Crystal, Symmetry, Method, Result
Pb2Hf5N4, R-3m, r2SCAN meta-GGA, density 12.78 g/cc; signed distance to the hull of all other phases (positive above) 75 meV/atom; cohesive energy 6.50 eV per atom; total DOS at the Fermi energy 0.45 per eV per atom
Ti7F27, P1, r²SCAN+U+rVV10, density 2.70 g/cc